r2SCAN+rVV10 predicts that Bi11 Ni10 (C2/m, #12) has an average volume per atom of 23 Å³ per atom.

r2SCAN+rVV10 predicts that Au1 Pt1 Rb1 Se2 (Cmcm, #63) has a modulus of elasticity in shear of 13 GPa and a tensile modulus of 34 GPa.